Simulation summary

| Compound | System | Functional | Workfunction [eV] | measured |
|---|---|---|---|---|
| C40 niobium disilicide (0001) surface | film 4.4 angstroms in thickness | DFT (r2SCAN) | 4.33 | NbSi2 (P6222): work function = 4.19 eV (298 K) |